[ZrCl(H2O)7]3+ in water (dodecahedral, singlet) was studied in B3LYP-D4/C-PCM with no outer waters, where its interatomic distance between bonded zirconium and chlorine atoms equals 2.467 Å, its shortest bond distance between zirconium and an aqua ligand equals 2.206 Å and its longest Zr–O(aqua) distance equals 2.293 Å.